First-principles data

Task: estimate the DFT-PBEsol result for the (001) facet of Ni-Al compound Ni3Al (Pmmn, #59) (8.6 Å slab).
Answer: density of states within about 0.2 eV of the Fermi level 1.288 states/eV per atom

Task: estimate the SOGGA11 result for the neutral point defect v_In in Zr-In compound Zr7In (Fm-3m, #225) (32-atom supercell).
Answer: density of states within about 0.4 eV of the Fermi level 1.461 states/eV per atom